DFT results

[PET-OMAD-S (machine-learned potential)] Cl₄I₂NbRb (#2): formation energy per atom = -1.29 eV atom⁻¹